Ga5Mg2 in I4/mmm by r²SCAN -> Drude plasma frequency calculated with r2SCAN 4.91 eV, line resistivity at 8 nm linewidth and 300 K (square cross-section, r2SCAN) 32.7 μΩ cm, phonon-limited resistivity at 77 K from the Ziman formula (r2SCAN) 2.82 μΩ cm, Drude mean free time of electrons at 300 K from the r2SCAN functional 12.3 fs, temperature coefficient of the phonon-limited resistivity at 300 K 0.358 % per K, resistivity anisotropy ρ_max/ρ_min (r2SCAN) 2.12
PtSmGe in Pnma by r²SCAN -> Drude plasma frequency calculated with r2SCAN 3.79 eV, line resistivity at 8 nm linewidth and 300 K (square cross-section, r2SCAN) 46.7 μΩ cm, phonon-limited resistivity at 77 K from the Ziman formula (r2SCAN) 10.42 μΩ cm, Drude mean free time of electrons at 300 K from the r2SCAN functional 6.7 fs, r2SCAN phonon-limited TCR at 300 K 0.345 % per K, ρ_max/ρ_min over crystal directions 2.04
CaCu2Al3 in P6/mmm by r²SCAN -> Drude plasma frequency calculated with r2SCAN 5.55 eV, line resistivity at 8 nm linewidth and 300 K (square cross-section, r2SCAN) 18.9 μΩ cm, phonon-limited resistivity at 77 K from the Ziman formula (r2SCAN) 1.17 μΩ cm, electron momentum relaxation time at 300 K (Drude model) 18.0 fs, r2SCAN phonon-limited TCR at 300 K 0.381 % per K, resistivity anisotropy ρ_max/ρ_min (r2SCAN) 1.36
rock-salt thorium monocarbide in Fm-3m by r²SCAN -> Drude plasma frequency calculated with r2SCAN 3.42 eV, line resistivity at 8 nm linewidth and 300 K (square cross-section, r2SCAN) 74.7 μΩ cm, phonon-limited resistivity at 77 K from the Ziman formula (r2SCAN) 5.98 μΩ cm, Drude mean free time of electrons at 300 K from the r2SCAN functional 7.9 fs, temperature coefficient of the phonon-limited resistivity at 300 K 0.393 % per K, resistivity anisotropy ρ_max/ρ_min (r2SCAN) 1.00
CuScSi in Pnma by r²SCAN -> Drude plasma frequency calculated with r2SCAN 2.09 eV, line resistivity at 8 nm linewidth and 300 K (square cross-section, r2SCAN) 71.9 μΩ cm, phonon-limited resistivity at 77 K from the Ziman formula (r2SCAN) 5.64 μΩ cm, Drude mean free time of electrons at 300 K from the r2SCAN functional 22.6 fs, temperature coefficient of the phonon-limited resistivity at 300 K 0.392 % per K, resistivity anisotropy ρ_max/ρ_min (r2SCAN) 2.21
CaZrSb in P4/nmm by r²SCAN -> Drude plasma frequency calculated with r2SCAN 2.65 eV, line resistivity at 8 nm linewidth and 300 K (square cross-section, r2SCAN) 41.6 μΩ cm, phonon-limited resistivity at 77 K from the Ziman formula (r2SCAN) 4.34 μΩ cm, Drude mean free time of electrons at 300 K from the r2SCAN functional 25.5 fs, temperature coefficient of the phonon-limited resistivity at 300 K 0.360 % per K, resistivity anisotropy ρ_max/ρ_min (r2SCAN) 23.57
ordered Mg0.5Zn0.5Ga in Pnma by r²SCAN -> Drude plasma frequency calculated with r2SCAN 5.67 eV, line resistivity at 8 nm linewidth and 300 K (square cross-section, r2SCAN) 24.6 μΩ cm, phonon-limited resistivity at 77 K from the Ziman formula (r2SCAN) 3.27 μΩ cm, Drude mean free time of electrons at 300 K from the r2SCAN functional 8.7 fs, temperature coefficient of the phonon-limited resistivity at 300 K 0.352 % per K, resistivity anisotropy ρ_max/ρ_min (r2SCAN) 2.64
GaSc4S2 in Cmcm by r²SCAN -> Drude plasma frequency calculated with r2SCAN 2.45 eV, line resistivity at 8 nm linewidth and 300 K (square cross-section, r2SCAN) 73.3 μΩ cm, resistivity due to phonon scattering at 77 K, calculated with Ziman's formula 14.54 μΩ cm, Drude mean free time of electrons at 300 K from the r2SCAN functional 9.0 fs, r2SCAN phonon-limited TCR at 300 K 0.366 % per K, resistivity anisotropy ρ_max/ρ_min (r2SCAN) 3.03
NdIr2P2 in P4/nmm by r²SCAN -> Drude plasma frequency calculated with r2SCAN 3.71 eV, line resistivity at 8 nm linewidth and 300 K (square cross-section, r2SCAN) 47.6 μΩ cm, phonon-limited resistivity at 77 K from the Ziman formula (r2SCAN) 4.47 μΩ cm, Drude mean free time of electrons at 300 K from the r2SCAN functional 10.6 fs, r2SCAN phonon-limited TCR at 300 K 0.384 % per K, resistivity anisotropy ρ_max/ρ_min (r2SCAN) 2.08
Sc2ZrN3 in Immm by r²SCAN -> Drude plasma frequency calculated with r2SCAN 5.62 eV, line resistivity at 8 nm linewidth and 300 K (square cross-section, r2SCAN) 22.3 μΩ cm, phonon-limited resistivity at 77 K from the Ziman formula (r2SCAN) 0.42 μΩ cm, Drude mean free time of electrons at 300 K from the r2SCAN functional 13.8 fs, temperature coefficient of the phonon-limited resistivity at 300 K 0.514 % per K, resistivity anisotropy ρ_max/ρ_min (r2SCAN) 1.13
Ca2Tb3Te6 in C2/m by r²SCAN -> Drude plasma frequency calculated with r2SCAN 2.63 eV, line resistivity at 8 nm linewidth and 300 K (square cross-section, r2SCAN) 83.2 μΩ cm, phonon-limited resistivity at 77 K from the Ziman formula (r2SCAN) 7.59 μΩ cm, Drude mean free time of electrons at 300 K from the r2SCAN functional 18.5 fs, r2SCAN phonon-limited TCR at 300 K 0.347 % per K, resistivity anisotropy ρ_max/ρ_min (r2SCAN) 1.21
ordered Hf0.25Ti0.75N in Cmmm by the bands' velocities (r²SCAN, with PBEsol's spin-orbit correction) -> Drude plasma frequency calculated with r2SCAN 6.94 eV